CH3CH(CH3)NH2(ads) on Al-terminated CuAl2(001), θ phase
functional: rev-vdW-DF2
shortest N-Al distance (adsorbate N, surface Al): 2.07 Å
intramolecular C–C bond length of the adsorbed species: 1.52 Å
C–N bond length in the adsorbate: 1.50 Å

NH2 adsorbed at the bare (10-10) facet of AlN, associative (non-dissociative) adsorption at 1.08 nm⁻²
functional: r2SCAN+rVV10
shortest adsorbate–surface N–Al distance: 1.99 Å
maximum change in N–H bond length upon adsorption: -0.011 Å